Calculated properties

Compound, Space group, Functional, Result
Ba2NCl, R-3m, r2SCAN+rVV10, K0 47 GPa
beta-Ti(H2PO4)(PO4), -, r2SCAN+rVV10, me* 8.40 m_0